Computed values

[crystal optics for second-harmonic generation (r²SCAN+rVV10's bands, shifted to HSE06's gap)] SrICl₃ (space group R3m, No. 160), wavelength: 1550: walk-off of the best phase-matched direction at 1550 nm = 3.7 degrees, birefringence at 1550 nm = 0.202, shortest phase-matched harmonic = 478 nm
[crystal optics for second-harmonic generation (r²SCAN's bands, shifted to HSE06's gap)] PbLaAlS₄ (space group P2₁, No. 4), wavelength: 1550: walk-off of the best phase-matched direction at 1550 nm = 1.1 degrees, birefringence at 1550 nm = 0.075, shortest phase-matched harmonic = 712 nm